crystal, symmetry, system, theory, remark, result
MnAl2Te4 (101), "I-42m, no. 121", "Te-terminated, with Al beneath, from the bulk band edges", r2SCAN+rVV10, -, electron affinity 4.4 eV
Ba5SnTe6, "C2/m, no. 12", "V(Te), Wyck. 4i, x/a = 0.26, y/b = 0, z/c = 0.74", r2SCAN+rVV10 with HSE06 band edges, further charges may be stable, number of unpaired electrons per defect of charge +2 0.00; number of unpaired electrons per defect of charge +1 1; number of unpaired electrons per defect of charge 0 0.00
Sc5As4Se (011), "Immm, no. 71", "terminated by half a layer of Se, with Sc beneath", r2SCAN, -, "surface relaxation Δz of the outer Se atoms (relative to the slab center, outward positive) 0.13 angstrom"
Al2Sn(BO3)2F2, I41/amd, "N on O's site, site 16h at 0 0.01 0.88, in the growth that favours it most", r2SCAN with HSE06 band edges, further charges may be stable, energy of formation for net charge 0 with the electron chemical potential at the VBM 2.36 eV; energy of formation for net charge -1 with the electron chemical potential at the VBM 4.53 eV
ordered Mg0.25Cd0.75O, "P-43m, no. 215", Tm(Cd), HSE06, 4f levels left out, ε(+1/0) − E_v 1.80 eV; E_c − ε(+1/0) 0.03 eV
CoBO3, "R-3c, no. 167", Ge(B), r2SCAN with HSE06 band edges, -, ε(+1/0) − E_v 1.56 eV; E_c − ε(+1/0) 1.70 eV
BaIn2O4, P21/m, interstitial Ba, r2SCAN with HSE06 band edges, further charges may be stable, ε(+2/+1) − E_v 3.58 eV; E_c − ε(+2/+1) 0.12 eV; ε(+1/0) − E_v 3.67 eV; E_c − ε(+1/0) 0.03 eV
CuGa0.9Sc0.1O2, "R-3m, no. 166", randomly mixed alloy, r2SCAN, -, ΔE_f -1.6 eV per atom
HoAl3(BO3)4 (11-23), "R32, no. 155", "O-terminated, with 2 O, O and Ho beneath, from the bulk band edges", HSE06, 4f levels left out, electron affinity 1.1 eV
MgBe2Te3, Cc, "Te vacancy, site 4a at 0.36 0.23 0.63", HSE06, further charges may be stable, ε(+2/0) − E_v 1.40 eV; E_c − ε(+2/0) 1.36 eV; ε(0/-2) − E_v 2.43 eV; E_c − ε(0/-2) 0.33 eV
Hg(NO3)(OH), "P21/c, no. 14", "Li(i), host decomposition products as atomic reservoirs", r2SCAN+rVV10 with HSE06 band edges, further charges may be stable, formation energy with the Fermi level at midgap 0.83 eV
VP0.25Mo0.75O5, "P4/n, no. 85", randomly mixed alloy, r2SCAN+U+rVV10, -, cell volume per atom 12 A^3/atom
Y2Mg17, R-3m, "(01-12) surface, ending in 3 Mg over 3 Mg and 3 Mg", r2SCAN, -, work function 3.5 eV
Ca4(CN2)N2, "Pnma, no. 62", "Na(Ca), direct coordinates 0.38 0.25 0.88, Wyckoff symbol 4c", r2SCAN with HSE06 band edges, -, "spectral width of the emission at room temperature (e⁻ capture, initial q = 0) 0.43 eV"
double perovskite Ba2ScTaO6, Fm-3m, "neutral O vacancy, O-rich", r2SCAN, -, formation energy before relaxation 7.03 eV; net moment change 0.0 Bohr magnetons
LaRhSn2, Cmcm, "(150) surface, ending in 2 Rh over Sn", r2SCAN, -, work function 3.9 eV